Calculations on an O atom (bonded to 1 In and 2 Zn; 3.22 Å from the defect) at an O vacancy holding one H (charge +1; as H on metal; the missing O was bonded to 1 In and 3 Zn; nearest metals Zn at 1.8 Å, Zn at 2.0 Å, In at 2.2 Å, Zn at 2.6 Å and Ga at 3.3 Å) in amorphous InGaZnO4 (a-InGaZnO4) with HSE06 on r2SCAN geometries (remark: such values missed their lab check; a learned potential made the glass) yield an oxygen-17 quadrupolar coupling C_Q of 5.53 MHz.